Simulation summary

According to r²SCAN, a neutral Zr-on-Ti antisite in a sheet of ZrTi3Te8 (cell size N_atoms = 36) has a work function of 5.0 eV.
At the HISS+SOC level, a (100)-oriented surface of NiBi4 (space group No. 125) (film 9.7 angstroms in thickness) shows a work function of 3.9 eV.
According to HSE12s, a (110)-oriented surface of Y4Au3Zn (space group No. 123) (film 5.0 angstroms in thickness) has a work function of 3.4 eV.
At the HSE12s level, a (10-10)-oriented surface of Ba2LaAg6 (space group No. 191) (film 14.4 angstroms in thickness) shows a work function of 2.8 eV.
According to GGA-PBEsol, a (001)-oriented surface of Ti5Co6Ni (space group No. 71) (film 11.8 angstroms in thickness) has a work function of 4.5 eV.
According to LDA, a (11-20)-oriented surface of FePd3 (space group No. 166) (film 5.4 angstroms in thickness) has a work function of 5.0 eV.
At the WC level, a (100)-oriented surface of MgIn2Ga2 (space group No. 127) (film 3.6 angstroms in thickness) shows a work function of 3.6 eV.
According to GGA-PBEsol, a (001)-oriented surface of NbMo2 (space group No. 139) (film 4.8 angstroms in thickness) has a work function of 3.9 eV.